Computed values

## trigonal In2MoO6 (space group #150)
r2SCAN+rVV10 results
formation enthalpy: -1.97 eV/atom

## Ta2GaH (space group P63/mmc), no spin
r²SCAN results
formation enthalpy: -0.16 eV/atom

## monoclinic Cu2MgSiSe3S (space group #8)
HSE results
formation enthalpy: -0.73 eV/atom

## cubic Zr3ZnC (space group #221)
r²SCAN results
formation enthalpy: -0.49 eV/atom